Simulation summary

[WC] orthorhombic ordered AlP0.5As0.5 (Pmn2_1), (1 0 0) facet, 7.9 Å thick layer: electron affinity (EA) = 4.33 eV
[HSE06@PBE] rock-salt lead monotelluride (Fm-3m), (1 1 0) facet, 9.3 Å thick layer: electron affinity (EA) = 3.68 eV; vs expt.: PbTe (cubic, Fm-3m): electron affinity 4.6 eV (298 K)
[HSE06 hybrid DFT] rhombohedral GeSb2Se4 (R3m), isolated sheet, 1 ML (remark: doubtful): electron affinity (EA) = 4.69 eV
[GGA-PBEsol] paratellurite (tellurium(IV) oxide), (0 0 1) facet, 5.6 Å thick layer: electron affinity (EA) = 4.87 eV
[PBE+D3(BJ)] trigonal ordered AlSe0.5S0.5 (P3m1), isolated sheet, 4 ML (remark: doubtful): electron affinity (EA) = 4.13 eV
[DFT-LDA] Ga2Al3AsSb4 (Imm2), (100) surface, 4.3 Å film: electron affinity (EA) = 4.23 eV
[GGA-PBEsol] In2AlSb3 (P3m1), (11-20) surface, 6.8 Å film: electron affinity (EA) = 4.64 eV
[GGA-PBEsol] 2H-carborundum, (11-20) facet, H-capped slab of thickness 4.6 Å: electron affinity (EA) = 1.99 eV
[PBE+D3(BJ)] cubic CsKO (F-43m), (1 1 0) facet, 11.7 Å thick layer: electron affinity (EA) = 1.15 eV
[DFT-LDA] cubic tin ditelluride (SnTe2) (Pa-3), (0 0 1) facet, 14.9 Å thick layer: electron affinity (EA) = 4.26 eV
[GGA-PBEsol] hexagonal aluminium monoxycarbide (Al2CO) (P-6m2), (11-20) facet, 6.9 Å thick layer: electron affinity (EA) = 3.06 eV
[GGA-PBE] Al2CS (R3m), (11-20) surface, 10.4 Å film: electron affinity (EA) = 3.81 eV
[DFT-LDA] chalcopyrite zinc silicon diphosphide, (1 1 0) facet, 9.5 Å thick layer: electron affinity (EA) = 4.78 eV
[r2SCAN meta-GGA] chalcopyrite CuInSe2 (I-42d), (110) surface, 8.2 Å film: electron affinity (EA) = 4.26 eV; vs expt.: CuInSe2 (I-42d): electron affinity 4.58 eV
[HSE06@PBE] hexagonal trilithium antimonide (Li3Sb) (P6_3/mmc), (11-20) facet, 4.6 Å thick layer: electron affinity (EA) = 2.38 eV; vs expt.: Li3Sb (hexagonal, P63/mmc): electron affinity 2.9 eV (n-type photocathode)
[rev-vdW-DF2] HfZr3Se8 (P-3m1), sheet, 3 layers: electron affinity (EA) = 5.44 eV
[GGA-PBE] CdHgS2 (P3m1), (11-20) surface, 4.2 Å film: electron affinity (EA) = 4.07 eV
[DFT-LDA] In2GaS3, sheet: electron affinity (EA) = 4.38 eV
[optB88-vdW] aluminum orthotantalate (AlTaO4), (001) thin film, ~10 Å thick, outermost O replaced by Te: electron affinity (EA) = 4.39 eV
[PBE+D3(BJ)] monoclinic Hf2S2Se4Zr (Cm), isolated sheet, 2 ML: electron affinity (EA) = 5.17 eV
[rev-vdW-DF2] HfZrO4 (Cmmm), (100) surface, 10.4 Å film: electron affinity (EA) = 4.76 eV
[PBE+D3(BJ)] monoclinic ordered In0.75Ga0.25Te (Pm), isolated sheet, 3 ML (remark: doubtful): electron affinity (EA) = 4.28 eV
[GGA-PBE] orthorhombic AlGaO3 (Pmn2_1), (1 0 0) facet, 6.1 Å thick layer (remark: doubtful: the cells may differ in a second way, such as a distortion that only some of them made, so their differences needn't come from the stated change): electron affinity (EA) = 4.05 eV
[vdW-DF-cx] monoclinic GeSb2SnTe5 (Cm), (0 1 0) facet, 6.2 Å thick layer: electron affinity (EA) = 3.72 eV
[r²SCAN+rVV10] monoclinic ordered W0.5Mo0.5Se0.5Te1.5 (Pm), isolated sheet, 1 ML (remark: doubtful): electron affinity (EA) = 3.95 eV
[GGA-PBEsol] Sb2SeTe2, neutral tellurium on the selenium site in a sheet, 35-atom supercell (remark: doubtful): electron affinity (EA) = 4.58 eV
[GGA-PBEsol] ordered AlTe0.5Se0.125S0.375, isolated sheet (remark: doubtful): electron affinity (EA) = 3.89 eV
[GGA-PBEsol] cubic osmium diselenide (OsSe2) (Pa-3), (0 0 1) facet, 8.9 Å thick layer: electron affinity (EA) = 4.54 eV
[r2SCAN meta-GGA] trigonal tin(IV) oxide (SnO2) (P3_221), (0001) facet, 6.3 Å thick layer: electron affinity (EA) = 6.18 eV; vs expt.: SnO2 (P42/mnm): electron affinity 4.9 eV
[LAK] LiH (Fm-3m), (110) surface, 5.6 Å film: electron affinity (EA) = 0.96 eV
[GGA-PBEsol] tetragonal ordered Sr0.5Ca0.5TiO3 (I-42m), (1 0 0) facet, 5.5 Å thick layer: electron affinity (EA) = 2.19 eV
[r²SCAN+rVV10] rhombohedral ordered PbSe0.2Te0.8 (R-3m), (11-20) facet, 9.0 Å thick layer: electron affinity (EA) = 3.83 eV